HF-induced splitting of In(OH)2(H2O)-NH2 (InN model cluster) at its In–N bond under aqueous conditions, 1 M etchant, 3 more waters treated explicitly, bond from the metal to the incoming group forms first by PBE0-D3(BJ)/SMD//B3LYP-D4 (remark: this method missed its lab check; the change with temperature is unreliable; the metal has fewer neighbors than in many solids, so may react far more easily than its film; the metal may hold too few waters; ωB97M-V's barriers on metals are below measured ones) → common logarithm of the transition-state theory (TST) rate per bond per second in 1 molar etchant at 80 °C 5.8
the aqueous cleavage of the Si-C bond of SiF-CH2 at a corner of the cage Si4(CH2)6, whose other corners bear H (a cluster model of SiC) by HF, 3 further explicit waters, etchant at 1 mol/L, associative path by PBE0-D3(BJ)/SMD//B3LYP-D4 (remark: this method missed its lab check; the change with temperature is unreliable) → common logarithm of the transition-state theory (TST) rate per bond per second in 1 molar etchant at 80 °C -14.4
nucleophilic cleavage of the Ge–H bond in GeH2(GeH3)–H (a cluster model for Ge) by the F⁻ anion in aqueous media, direct mechanism with no adduct intermediate, 3 additional explicit waters, etchant concentration 1 mol/L by r²SCAN-D4/SMD//B3LYP-D4 (remark: this method missed its lab check; the change with temperature is unreliable; ωB97M-V's barriers for Ge and SiGe are far above those from measured etch rates) → common logarithm of the transition-state theory (TST) rate per bond per second in 1 molar etchant at 80 °C -11.9
the aqueous cleavage of the Ge-O bond of Ge(OH)3-OGe(OH)3 (a cluster model of GeO2) by H2O2 (keeping its O-O bond), 3 further explicit waters, etchant at 1 mol/L, associative path by LC-ωPBE-D3(BJ)/SMD//B3LYP-D4 (remark: this method missed its lab check; the change with temperature is unreliable) → common logarithm of the transition-state theory (TST) rate per bond per second in 1 molar etchant at 80 °C 3.0
aqueous Si(OSiH3)(OH)F-OSiH3 + HF + H3O⁺ reaction (Si–O cleavage, SiO2 cluster model), extra explicit H2O: 3, etchant: 1 mol/L, preassociated, mechanism: associative by ωB97M-V/C-PCM//B3LYP-D4 (remark: this method missed its lab check; the change with temperature is unreliable) → log10 of the Eyring rate constant per bond (s⁻¹) at 80 °C and 1 M preassociated etchant 0.9
aqueous cleavage of the B-O bond of B(OH)2-OSi(OH)3 (a cluster model of borosilicate glass) by HF with HCl, extra explicit H2O: 3, etchant: 1 mol/L, preassociated, mechanism: associative by ωB97M-V/C-PCM//B3LYP-D4 (remark: this method missed its lab check; the change with temperature is unreliable) → log10 of the Eyring rate constant per bond (s⁻¹) at 80 °C and 1 M preassociated etchant 5.9
HCl-induced splitting of GeH2(SiH3)-OH (SiGe model cluster) at its Ge–O bond under aqueous conditions, extra explicit H2O: 3, etchant: 1 mol/L, preassociated, mechanism: associative by DLPNO-CCSD(T)/CBS//B3LYP-D4 plus ωB97M-V/SMD solvation (remark: this method missed its lab check; the change with temperature is unreliable) → log10 of the Eyring rate constant per bond (s⁻¹) at 80 °C and 1 M preassociated etchant 6.9
the aqueous oxidation of the Si-Si bond of SiH(GeH3)(SiH3)-SiH3 (a cluster model of SiGe) by HO2⁻, 3 further explicit waters, etchant at 1 mol/L, multistep oxidation by r²SCAN-D4/SMD//B3LYP-D4 (remark: this method missed its lab check; the change with temperature is unreliable) → common logarithm of the transition-state theory (TST) rate per bond per second in 1 molar etchant at 80 °C 6.3
the aqueous oxidation of the Si-C bond of Si(OH)3-CH3 (a cluster model of a low-k organosilicate) by HO2⁻, 3 further explicit waters, etchant at 1 mol/L, multistep oxidation by DLPNO-CCSD(T)/CBS//B3LYP-D4 plus ωB97M-V/SMD solvation (remark: this method missed its lab check; the change with temperature is unreliable) → common logarithm of the transition-state theory (TST) rate per bond per second in 1 molar etchant at 80 °C -3.2
aqueous cleavage of the Zn-O bond of Zn(OH)(H2O)2-OZn(OH)(H2O)2 (a cluster model of an oxide of In, Ga, Zn or Sn, such as IGZO or ITO) by acid hydrolysis with H3O⁺, 1 M etchant, +3 explicit H2O, hydrolytic cleavage by LC-ωPBE-D3(BJ)/SMD//B3LYP-D4 (remark: this method missed its lab check; the change with temperature is unreliable; a structure keeps a stray imaginary mode; the metal has fewer neighbors than in many solids, so may react far more easily than its film; the metal may hold too few waters; ωB97M-V's barriers on metals are below measured ones; forms with a further bridge, which can be much lower, were left out) → common logarithm of the transition-state theory (TST) rate per bond per second in 1 molar etchant at 80 °C 8.5, common logarithm of the transition-state theory (TST) rate per bond per second in 1 molar etchant at 160 °C 9.3
aqueous Ge-H bond oxidation with AcOOH as the oxidant in the GeH(SiH3)F-H cluster used to model SiGe, 3 extra explicit H2O, [etchant] = 1 M, multistep oxidation pathway by ωB97M-V/C-PCM//B3LYP-D4 (remark: this method missed its lab check; the change with temperature is unreliable; B3LYP-D4 and ωB97M-V disagree, so the saddle may be misplaced; probably too high, as this functional overestimates saddles with a long O-O bond; ωB97M-V's barriers for Ge and SiGe are far above those from measured etch rates) → common logarithm of the transition-state theory (TST) rate per bond per second in 1 molar etchant at 80 °C -8.1
Ge–H bond oxidation in GeH(GeH3)2-H (Ge cluster model) by aqueous HO2⁻, oxidation by a one-step mechanism, 1 mol dm⁻³ etchant, 3 explicit water molecules added by PBE0-D3(BJ)/SMD//B3LYP-D4 (remark: this method missed its lab check; the change with temperature is unreliable; B3LYP-D4 and ωB97M-V disagree, so the saddle may be misplaced; ωB97M-V's barriers for Ge and SiGe are far above those from measured etch rates) → common logarithm of the transition-state theory (TST) rate per bond per second in 1 molar etchant at 80 °C -4.6
H3PO4-promoted aqueous hydrolysis of the B–O bond in the borosilicate glass model cluster B(OH)2–OSi(OH)3, associative pathway, 3 additional explicit waters, etchant concentration 1 mol/L by LC-ωPBE-D3(BJ)/SMD//B3LYP-D4 (remark: this method missed its lab check; the change with temperature is unreliable) → common logarithm of the transition-state theory (TST) rate per bond per second in 1 molar etchant at 80 °C 3.2, common logarithm of the transition-state theory (TST) rate per bond per second in 1 molar etchant at 160 °C 3.0
Si-Si bond breaking by HF in the presence of H3O⁺ in water for silicon modeled as a SiH2(SiH3)-SiH3 cluster, extra explicit H2O: 3, etchant: 1 mol/L, preassociated, pathway: direct, no adduct by r²SCAN-D4/SMD//B3LYP-D4 (remark: this method missed its lab check; the change with temperature is unreliable) → log10 of the Eyring rate constant per bond (s⁻¹) at 80 °C and 1 M preassociated etchant -9.1
the aqueous cleavage of the Si-Si bond of Si(SiH3)(OH)2-SiH3 (a cluster model of silicon) by water (helped by NH3), 3 further explicit waters, etchant at 1 mol/L, associative path by PBE0-D3(BJ)/SMD//B3LYP-D4 (remark: this method missed its lab check; the change with temperature is unreliable) → common logarithm of the transition-state theory (TST) rate per bond per second in 1 molar etchant at 80 °C 4.0
SiON wet-etch step in which OH⁻ cleaves the Si-O bond of the model cluster Si(NHSiH3)2(OH)-OSiH3 in water, associative pathway, 3 additional explicit waters, etchant concentration 1 mol/L by r²SCAN-D4/SMD//B3LYP-D4 (remark: this method missed its lab check; the change with temperature is unreliable) → common logarithm of the transition-state theory (TST) rate per bond per second in 1 molar etchant at 80 °C 6.2